Simulation summary

Crystal; Method; C-H separation at the saddle point for the dissociating bond [Å]; Magnitude of the imaginary vibrational wavenumber at the saddle point, slab kept rigid [cm-1]; net charge on the adsorbate at the saddle point (Bader partitioning) [e]; ΔE_ZPE‡ for the forward reaction [eV]
H-elimination step cyclo[C(CHC)CHCCHCHCH]* → cyclo[C(CHC)CCCHCHCH]* + H* on an Ru(0001) slab; rev-vdW-DF2; 1.44; 645; -0.99; -0.09